First-principles data

Crystal, Case, Functional, Remark, Energy per atom relative to the bulk metal [eV], Binding energy per atom against free atoms (positive if bound) [eV]
cluster of 3 Ir atoms on the 2×1-reconstructed Si(100) surface with one Cl adsorbed on each dimer atom, "most stable isomer identified, with any surface reaction", rev-vdW-DF2, "the same calculation in r2SCAN+rVV10 missed its lab check; may include a change of the surface itself; an atom lies within the surface; it reacts with the surface, and a lower structure may well be missing", 1.16, 6.55